Simulation summary

* (110) 180° domain wall in orthorhombic Pca21 HfO2, with the tetragonal pattern reversed and the polar layers in register: r²SCAN+rVV10 (remark: not checked against measurements; the true top may be higher) barrier for the whole wall to move one step (with oxygen crossing the cation plane) 47.7 mJ/m², field that removes the barrier for the whole wall to move at 0 K (with oxygen crossing the cation plane) 5.8 MV/cm
* 180° (100) domain wall of tetragonal KNbO3, under -3% biaxial strain in the plane normal to the polar axis: DFT (PBEsol) (remark: not checked against measurements; the path didn't fully converge) barrier for the whole wall to move one step 369.5 mJ/m²
* 180° (100) domain wall of tetragonal PbTiO3, with a and b clamped to SrTiO3: LDA on r²SCAN+rVV10 geometries (remark: not checked against measurements; may not be converged with the cell's length) barrier for the whole wall to move one step 94.9 mJ/m²
* the 180° domain wall on (11-20) in wurtzite BN, the armchair inversion boundary, at +4% biaxial strain across the polar axis: DFT (PBEsol) (remark: not checked against measurements; the path didn't fully converge) barrier for the whole wall to move one step 889.0 mJ/m²